formula & space group & case & method & Bader charge of Y (ground state) [e] \\
\hline
ordered Hf0.5Zr0.5O2 & Pc & complex formed by substitutional F on the O site and substitutional Y on the Hf site (F_{O}–Y_{Hf}), polar orthorhombic phase, Hf and Zr in alternate (001) planes, charge -2, on the O site with 2 Zr at 2.04 to 2.16 Å and 1 Hf at 2.13 Å, atom: Y with 7 O at 2.15 to 2.56 Å and 1 F at 2.35 Å, part of the defect & DFT (r2SCAN) & 2.25 \\